Relaxed structures from a DFT study of H on C's site in SiC (P63mc); 4H polytype, quasi-cubic (k) C site, H relaxed off the site

They can include metastable forms, forms that only their symmetry keeps from distorting, and reference structures, such as a clean host or a free molecule. Many lattices were held, and may come from another functional.

A supercell with the defect (35 C, 1 H and 36 Si atoms, charge -1), relaxed in r2SCAN:
72
Lattice="9.228 0 0 4.614 7.9917 0 0 0 10.0714" pbc="T T T"
Si 3.061 0.018 0.008
Si 6.151 0.01 0.008
Si 9.199 0.163 0.013
Si 4.626 2.68 0.004
Si 9.225 5.332 0.001
Si 6.137 5.373 0.018
Si 12.316 5.353 0.012
H 13.093 7.617 1.394
C 3.05 0.004 1.897
C 7.719 2.604 1.874
C 1.587 2.668 1.87
C 4.646 2.662 1.89
C 3.042 5.255 1.896
C 9.215 5.311 1.886
C 6.122 5.368 1.901
C 10.733 7.966 1.901
Si 9.361 1.596 2.361
Si 6.174 1.746 2.512
Si 3.104 1.779 2.509
Si 4.611 4.438 2.522
Si 7.683 4.42 2.514
Si 10.748 4.403 2.519
Si 12.26 7 2.544
Si 9.192 7.092 2.517
Si 6.054 7.205 2.608
C 9.244 1.74 4.36
C 3.089 1.769 4.408
C 6.159 1.762 4.406
C 4.617 4.436 4.42
C 7.691 4.426 4.406
C 10.76 4.425 4.411
C 9.223 7.09 4.408
C 12.289 7.078 4.437
C 6.178 7.088 4.48
Si 1.532 2.642 5.01
Si 7.714 2.642 4.998
Si 4.625 2.657 5.034
Si 3.07 5.313 5.048
Si 9.225 5.318 5.033
Si 4.616 7.98 5.028
Si 7.702 7.984 5.049
Si 10.757 7.977 5.033
Si 6.161 5.319 5.05
C 3.088 0.006 6.927
C 6.142 0 6.915
C 9.223 0.013 6.919
C 1.544 2.671 6.903
C 4.623 2.666 6.924
C 7.695 2.673 6.894
C 3.081 5.333 6.934
C 6.151 5.333 6.937
C 9.228 5.33 6.924
Si 1.546 0.899 7.536
Si 7.675 0.903 7.528
Si 9.232 3.55 7.544
Si 4.616 0.894 7.566
Si 3.084 3.557 7.552
Si 6.16 3.561 7.557
Si 4.616 6.241 7.574
Si 7.691 6.223 7.56
Si 10.767 6.22 7.557
C 1.567 0.928 9.4
C 7.636 0.935 9.385
C 3.096 3.579 9.439
C 9.234 3.558 9.441
C 4.611 0.899 9.459
C 6.153 3.588 9.453
C 7.691 6.232 9.454
C 10.766 6.225 9.452
C 4.615 6.286 9.477
Si 1.564 2.681 10.06
Si 7.684 2.674 10.066

A supercell with the defect (127 C, 1 H and 128 Si atoms, charge -1), relaxed in r2SCAN:
256
Lattice="12.304 0 0 6.152 10.6556 0 0 0 20.1428" pbc="T T T"
Si 3.062 0.019 0.007
Si 6.144 0.006 0.004
Si 9.223 0.008 0.004
Si 12.272 0.175 0.024
Si 7.695 2.671 0.002
Si 3.082 5.339 0.001
Si 6.155 5.344 0.006
Si 9.221 5.345 0.007
Si 12.302 5.327 -0.001
Si 7.669 8.043 0.026
Si 10.756 8.001 0.004
Si 13.837 7.995 0.005
Si 16.922 8.016 0.015
H 17.715 10.261 1.426
C 3.065 0.011 1.896
C 10.798 2.594 1.873
C 1.597 2.678 1.868
C 4.641 2.669 1.885
C 7.708 2.654 1.888
C 3.068 5.307 1.887
C 6.161 5.328 1.893
C 9.233 5.325 1.892
C 12.301 5.31 1.885
C 4.568 7.91 1.9
C 10.751 7.991 1.891
C 13.822 7.974 1.893
C 7.651 8.051 1.911
C 12.287 10.649 1.89
C 15.342 10.631 1.899
Si 12.449 1.586 2.348
Si 9.25 1.746 2.513
Si 3.106 1.783 2.51
Si 6.167 1.771 2.515
Si 4.621 4.44 2.516
Si 7.699 4.432 2.515
Si 10.78 4.391 2.509
Si 13.842 4.418 2.513
Si 6.144 7.108 2.526
Si 9.203 7.123 2.522
Si 12.285 7.088 2.517
Si 15.353 7.064 2.524
Si 16.852 9.654 2.543
Si 10.743 9.768 2.52
Si 13.817 9.754 2.522
Si 7.607 9.883 2.617
C 12.322 1.734 4.358
C 3.091 1.766 4.41
C 6.16 1.768 4.412
C 9.235 1.758 4.409
C 4.619 4.433 4.413
C 7.695 4.429 4.412
C 10.773 4.418 4.404
C 13.842 4.422 4.408
C 6.154 7.098 4.423
C 9.229 7.092 4.416
C 12.299 7.09 4.413
C 15.372 7.084 4.42
C 16.907 9.739 4.435
C 10.769 9.76 4.417
C 13.837 9.754 4.418
C 7.722 9.748 4.49
Si 1.532 2.634 5.007
Si 10.793 2.629 4.999
Si 4.62 2.655 5.033
Si 7.701 2.651 5.03
Si 3.072 5.309 5.035
Si 6.157 5.32 5.034
Si 9.236 5.311 5.026
Si 12.304 5.309 5.027
Si 4.607 7.97 5.046
Si 10.763 7.983 5.034
Si 13.837 7.977 5.036
Si 6.157 10.64 5.028
Si 12.304 10.647 5.036
Si 15.376 10.639 5.038
Si 7.698 7.979 5.053
Si 9.241 10.648 5.056
C 1.539 2.649 6.912
C 10.774 2.647 6.907
C 4.619 2.656 6.924
C 7.694 2.655 6.922
C 3.076 5.315 6.925
C 6.155 5.318 6.925
C 9.232 5.317 6.92
C 12.305 5.316 6.92
C 4.613 7.977 6.934
C 7.691 7.976 6.94
C 10.766 7.984 6.925
C 13.84 7.982 6.926
C 6.148 10.644 6.929
C 12.305 10.649 6.927
C 15.378 10.647 6.929
C 9.237 10.653 6.942
Si 3.074 3.538 7.548
Si 9.236 3.538 7.542
Si 12.306 3.537 7.542
Si 10.767 6.205 7.55
Si 1.535 0.878 7.551
Si 4.617 0.883 7.561
Si 7.691 0.88 7.554
Si 10.767 0.878 7.551
Si 6.156 3.543 7.552
Si 4.614 6.202 7.556
Si 7.692 6.203 7.557
Si 13.841 6.204 7.551
Si 6.151 8.869 7.556
Si 9.227 8.872 7.557
Si 12.303 8.872 7.554
Si 15.379 8.87 7.554
C 1.536 0.882 9.448
C 7.688 0.883 9.449
C 10.763 0.882 9.448
C 3.075 3.544 9.446
C 6.152 3.546 9.448
C 9.229 3.545 9.442
C 12.303 3.545 9.442
C 10.765 6.21 9.446
C 13.841 6.209 9.447
C 12.302 8.874 9.449
C 15.378 8.873 9.45
C 4.615 0.884 9.454
C 4.613 6.207 9.451
C 7.69 6.207 9.452
C 6.15 8.873 9.452
C 9.227 8.874 9.452
Si 1.537 2.659 10.068
Si 4.615 2.661 10.071
Si 7.692 2.66 10.069
Si 10.767 2.659 10.067
Si 3.076 5.322 10.07
Si 6.153 5.322 10.073
Si 9.229 5.322 10.069
Si 12.304 5.322 10.067
Si 4.614 7.986 10.072
Si 7.689 7.986 10.072
Si 10.765 7.987 10.071
Si 13.841 7.986 10.071
Si 6.151 10.651 10.07
Si 9.228 10.653 10.071
Si 12.304 10.653 10.072
Si 15.38 10.652 10.07
C 0 0.001 11.958
C 3.077 0.001 11.958
C 6.153 0.001 11.958
C 9.228 0.001 11.958
C 1.539 2.666 11.956
C 4.615 2.667 11.959
C 7.691 2.666 11.957
C 10.766 2.666 11.956
C 3.077 5.329 11.958
C 6.153 5.329 11.961
C 9.228 5.329 11.958
C 12.304 5.329 11.955
C 4.614 7.992 11.96
C 7.69 7.992 11.96
C 10.766 7.991 11.959
C 13.842 7.991 11.958
Si 3.078 1.779 12.588
Si 6.154 1.779 12.589
Si 9.229 1.779 12.588
Si 12.305 1.78 12.587
Si 4.616 4.443 12.592
Si 7.692 4.443 12.591
Si 10.767 4.444 12.588
Si 13.843 4.444 12.588
Si 6.153 7.107 12.593
Si 9.228 7.107 12.592
Si 12.305 7.106 12.59
Si 15.382 7.107 12.592
Si 7.691 9.771 12.59
Si 10.768 9.77 12.589
Si 13.842 9.769 12.588
Si 16.919 9.77 12.589
C 3.08 1.785 14.479
C 6.156 1.783 14.482
C 9.23 1.784 14.479
C 12.307 1.787 14.477
C 4.618 4.449 14.484
C 7.692 4.448 14.484
C 10.767 4.453 14.478
C 13.845 4.452 14.478
C 6.154 7.114 14.487
C 9.227 7.114 14.486
C 12.306 7.112 14.483
C 15.384 7.115 14.485
C 7.692 9.777 14.48
C 10.77 9.774 14.479
C 13.841 9.774 14.478
C 16.92 9.777 14.48
Si 3.079 0.006 15.103
Si 6.153 0.006 15.108
Si 9.225 0.005 15.101
Si 12.305 0.011 15.106
Si 4.617 2.671 15.107
Si 7.693 2.671 15.109
Si 10.767 2.677 15.101
Si 13.844 2.676 15.102
Si 6.155 5.337 15.113
Si 9.228 5.339 15.111
Si 12.305 5.337 15.108
Si 15.382 5.339 15.108
Si 7.688 8.005 15.116
Si 10.766 8 15.11
Si 13.843 8 15.11
Si 16.922 8.004 15.116
C 3.08 0.008 16.981
C 6.151 0.009 16.994
C 9.219 0.005 16.979
C 12.302 0.023 16.985
C 4.618 2.674 16.992
C 7.692 2.673 16.994
C 10.765 2.685 16.978
C 13.846 2.684 16.98
C 6.155 5.342 16.998
C 9.224 5.344 16.997
C 12.304 5.339 16.993
C 15.384 5.344 16.992
C 7.684 8.013 17.003
C 10.764 8.003 16.997
C 13.841 8.001 16.996
C 16.923 8.01 17.004
Si 1.547 0.907 17.608
Si 4.611 0.897 17.628
Si 7.689 0.895 17.628
Si 10.749 0.908 17.6
Si 3.081 3.566 17.621
Si 6.155 3.563 17.629
Si 9.228 3.566 17.628
Si 12.305 3.56 17.622
Si 4.617 6.232 17.632
Si 7.687 6.238 17.639
Si 10.764 6.226 17.63
Si 13.842 6.224 17.627
Si 9.224 8.894 17.632
Si 12.302 8.888 17.63
Si 15.379 8.891 17.63
Si 6.15 8.916 17.653
C 1.567 0.926 19.471
C 4.611 0.897 19.521
C 7.68 0.893 19.52
C 10.709 0.929 19.455
C 3.093 3.574 19.506
C 6.158 3.565 19.519
C 9.223 3.574 19.518
C 12.307 3.554 19.514
C 4.619 6.236 19.521
C 10.763 6.224 19.521
C 13.84 6.22 19.519
C 7.684 6.25 19.534
C 9.222 8.897 19.525
C 12.298 8.884 19.522
C 15.373 8.887 19.524
C 6.146 8.953 19.556
Si 1.562 2.679 20.13
Si 4.622 2.675 20.141
Si 10.759 2.667 20.137

A supercell with the defect (35 C, 1 H and 36 Si atoms, charge -1), relaxed in HSE06 with r2SCAN's correction to the forces for the k-mesh:
72
Lattice="9.2062 0 0 4.6031 7.9728 0 0 0 10.0483" pbc="T T T"
Si 3.054 0.017 0.006
Si 6.132 0.008 0.009
Si 9.186 0.182 0.025
Si 4.613 2.674 0.005
Si 9.2 5.315 0.002
Si 12.283 5.344 0.015
Si 6.12 5.361 0.022
H 13.047 7.625 1.451
C 3.049 0.002 1.891
C 1.582 2.65 1.864
C 7.704 2.583 1.873
C 4.635 2.658 1.887
C 3.03 5.242 1.895
C 9.19 5.29 1.883
C 6.108 5.357 1.902
C 10.685 7.944 1.897
Si 9.346 1.563 2.339
Si 6.158 1.741 2.507
Si 3.102 1.773 2.504
Si 4.602 4.432 2.519
Si 7.666 4.402 2.511
Si 10.72 4.385 2.515
Si 12.192 6.985 2.539
Si 9.164 7.072 2.511
Si 6.06 7.197 2.601
C 9.229 1.734 4.34
C 3.09 1.768 4.398
C 6.149 1.761 4.397
C 4.612 4.431 4.412
C 7.679 4.417 4.399
C 10.741 4.418 4.402
C 9.208 7.076 4.398
C 12.267 7.067 4.422
C 6.174 7.073 4.472
Si 1.531 2.635 4.994
Si 7.701 2.633 4.984
Si 4.617 2.653 5.023
Si 3.066 5.302 5.037
Si 6.15 5.307 5.042
Si 9.206 5.305 5.023
Si 4.611 7.962 5.014
Si 7.689 7.966 5.039
Si 10.734 7.96 5.021
C 3.084 0.005 6.911
C 9.202 0.012 6.902
C 1.542 2.665 6.885
C 4.614 2.66 6.909
C 7.679 2.664 6.879
C 3.076 5.323 6.922
C 6.135 5.321 6.928
C 9.207 5.316 6.91
C 10.732 7.971 6.899
Si 1.542 0.895 7.515
Si 4.605 0.89 7.55
Si 7.657 0.896 7.512
Si 3.075 3.547 7.534
Si 6.144 3.55 7.543
Si 9.209 3.537 7.527
Si 7.671 6.206 7.545
Si 10.739 6.203 7.542
Si 4.603 6.229 7.566
C 1.565 0.924 9.371
C 4.596 0.894 9.437
C 7.613 0.924 9.367
C 9.207 3.542 9.419
C 3.085 3.571 9.418
C 6.134 3.577 9.434
C 7.667 6.212 9.434
C 10.733 6.205 9.432
C 4.599 6.281 9.473
Si 1.56 2.673 10.035
Si 7.663 2.663 10.045

A supercell with the defect (35 C, 1 H and 36 Si atoms, charge -1), relaxed in PBEsol with r2SCAN's correction to the forces for the k-mesh:
72
Lattice="9.2371 0 0 4.6185 7.9995 0 0 0 10.0796" pbc="T T T"
Si 3.062 0.014 0.01
Si 6.159 0.005 0.013
Si 4.628 2.677 0.008
Si 9.231 5.334 0.001
Si 6.14 5.373 0.017
Si 12.325 5.355 0.014
H 13.129 7.637 1.379
C 3.046 0.003 1.9
C 7.734 2.598 1.881
C 1.585 2.669 1.877
C 4.654 2.663 1.895
C 3.045 5.262 1.9
C 9.222 5.316 1.888
C 6.123 5.381 1.903
C 10.75 7.971 1.907
Si 9.372 1.601 2.391
Si 6.185 1.747 2.517
Si 3.11 1.783 2.514
Si 4.616 4.445 2.526
Si 7.69 4.427 2.516
Si 10.76 4.412 2.523
Si 9.202 7.1 2.52
Si 12.289 7.013 2.56
Si 6.043 7.226 2.602
C 3.098 1.778 4.414
C 6.17 1.769 4.413
C 9.258 1.751 4.369
C 4.625 4.447 4.425
C 7.702 4.438 4.408
C 10.775 4.436 4.416
C 9.235 7.104 4.412
C 6.184 7.105 4.478
C 12.303 7.089 4.453
Si 1.537 2.65 5.018
Si 4.632 2.663 5.04
Si 7.723 2.65 5.005
Si 9.235 5.327 5.039
Si 4.619 7.991 5.037
Si 10.767 7.987 5.041
Si 3.072 5.32 5.056
Si 6.168 5.329 5.051
Si 7.709 7.997 5.052
C 3.091 0.004 6.933
C 9.232 0.011 6.927
C 1.546 2.673 6.912
C 4.628 2.667 6.933
C 7.704 2.675 6.901
C 3.083 5.334 6.943
C 6.157 5.336 6.941
C 9.237 5.334 6.932
C 10.765 7.998 6.924
Si 1.545 0.897 7.541
Si 7.68 0.9 7.533
Si 4.618 0.891 7.577
Si 3.085 3.555 7.563
Si 6.164 3.56 7.566
Si 9.239 3.55 7.552
Si 4.618 6.239 7.576
Si 7.695 6.226 7.566
Si 10.776 6.223 7.565
C 1.564 0.922 9.408
C 7.642 0.926 9.394
C 4.611 0.892 9.472
C 3.093 3.574 9.453
C 6.156 3.582 9.465
C 9.238 3.554 9.451
C 7.692 6.231 9.462
C 10.771 6.224 9.462
C 4.615 6.278 9.475
Si 9.213 0.139 10.07
Si 1.56 2.679 10.073
Si 7.693 2.669 10.078
